| Compound | Space group | Functional | Remark | ΔEf [eV per atom] |
|---|---|---|---|---|
| ZnSnPb₂Te₄ | Pm, monoclinic | optB88-vdW | - | -0.24 |
| Mn3Ru | Pm-3m | LAK | doubtful: a missing or small moment may come from starting with too little spin, or none | 0.93 |
| NbSc₂KO₆ | C2/m, monoclinic | HSE | - | -3.03 |
| ordered In₀.₂₅Ga₀.₂₅Al₀.₅P | P3m1, trigonal | SCAN+rVV10 | - | -0.53 |
| Lu4NO3 | Pm-3m | HSE | - | -2.51 |
| AgBa₂Sb | R3m, rhombohedral | GGA-PBEsol | - | -0.54 |
| NiRh₃Mg₄ | R3̄m, rhombohedral | GGA-PBEsol | - | -0.33 |
| ZnAuMg₆ | I4/mmm, tetragonal | HSE | doubtful: it includes the strain energy of another functional's geometry | -0.16 |